With r²SCAN+U, we obtain for CaLaFeSnO6 (Pc) a La NQCC (absolute value) of 61.4 MHz, a maximum lanthanum nuclear quadrupole resonance (NQR) frequency of 13.0 MHz, a Vzz(Fe) of 0.52 ×10²¹ V/m², a η of the EFG at Fe of 0.90, a Vzz(Sn) of 1.29 ×10²¹ V/m² and a η of the EFG at Sn of 0.92. Calculations on SrMoF5 (C2/c) with r²SCAN+U yield a Mo NQCC (absolute value) of 4.53 MHz and a maximum molybdenum nuclear quadrupole resonance (NQR) frequency of 1.22 MHz. With r²SCAN+rVV10, we obtain for C12H8Cl2CoN4 (Fdd2) a Cl NQCC (absolute value) of 14.1 MHz and a maximum chlorine nuclear quadrupole resonance (NQR) frequency of 7.21 MHz. Calculations on ordered Rb0.5K0.5AlSn (P4mm) with DFT (r2SCAN) yield a K NQCC (absolute value) of 1.49 MHz, a maximum potassium nuclear quadrupole resonance (NQR) frequency of 0.745 MHz, a Vzz(Al) of -1.07 ×10²¹ V/m², a η of the EFG at Al of 0.20, an Al NQCC (absolute value) of 3.80 MHz and a maximum aluminum nuclear quadrupole resonance (NQR) frequency of 1.13 MHz.